DFT results

A Nb atom (in Cl3Nb; bonded to 3 Cl, and to 4 Si and 4 Ni of the surface) of reacted NbCl5 (split into Cl3Nb (on Ni and Si), Cl (on Si) and Cl (on Ni and Si)) on clean (010) face of orthorhombic NiSi (Pnma, shortest axis b) (adsorbed at a surface density of 0.89 × 10¹⁴ per cm²) was studied in RPBE ΔSCF on r2SCAN+rVV10 geometries (remark: not checked against measurements; the thin slab distorts; the surface is metastable, as it has a lower form; other products may be lower; less sure for a transition metal in a compound), where its Nb 3d5/2 BE shift from Nb with 5 bonded Cl neighbors in NbCl5 vapor (WF of the adsorbate-free surface added) equals -6.19 eV.
A Nb atom (in Cl2Nb; bonded to 2 Cl, and to 4 W of the surface) of reacted NbCl5 (split into Cl2Nb (on W) and 3 × Cl (on W)) on bare W(110) surface (adsorbed at a surface density of 0.88 × 10¹⁴ per cm²) was studied in PBEsol ΔSCF on r2SCAN+rVV10 geometries (remark: not checked against measurements; other products may be lower; less sure for a transition metal in a compound), where its Nb 3d5/2 BE shift from Nb with 5 bonded Cl neighbors in NbCl5 vapor (WF of the adsorbate-free surface added) equals -5.97 eV.